Compound; Space group; System; Functional; Result
SnCdCu2Te4; I-42m; zinc-on-cadmium substitution, sublattice concentration 1/4; DFT-r2SCAN; ΔE_sub 0.0 eV
SnInCu6 (11-20); P-6m2; thickness t = 5.4 Å; HISS; electron work function 4.5 eV